Computed values

Q: What does HSE06 on r2SCAN geometries give for a Zn atom (bonded to 4 O; 3.86 Å from the defect) at an O vacancy (charge 0; the missing O was bonded to 1 In and 1 Ga; nearest metals In at 1.6 Å, Ga at 1.6 Å, In at 3.2 Å, Zn at 3.6 Å and Ga at 3.8 Å) in amorphous InGaZnO4 of low density (4.75 g/cm³) (remark: such values missed their lab check; a learned potential made the glass)?
A: The electric quadrupole interaction constant C_Q(⁶⁷Zn) is 22.8 MHz.